Computed values

Crystal  Symmetry  Theory  Formation energy per atom [eV/atom]  measured
hexagonal Br₃La  P6₃/m  r2SCAN+D4  -2.3  formation enthalpy -907.09 kJ/mol (298 K)
orthorhombic CaN₂Si  -  AM05  -1.3  -
chalcopyrite AlCuTe₂  -  GGA-PBEsol  -0.3  -
chalcanthite (CuSO₄·5H₂O)  -  r2SCAN+rVV10  -1.1  formation enthalpy -544.45 kcal/mol for CuSO4(H2O)5 (chalcanthite, 298 K)